According to r2SCAN, hydrogen at an interstitial site (Hᵢ) in Al₂Mn₃Si₄ (C222) (remark: may include the filling of a band) has a binding energy for single-H insertion of -1.05 eV.

At the r2SCAN level, Bi₆CdO₂₀P₄ (P-1) shows a bulk modulus B of 69 GPa.

According to r2SCAN+rVV10, Cs2Sb2As4Te (P-1) has a ΔH_f of -0.35 eV/atom.

At the r2SCAN level, a neutral oxygen-site vacancy (V_{O}) in In₅Al₃B₈O₂₄ (R-3) shows a ΔM_tot per vacancy of 0.00 μB.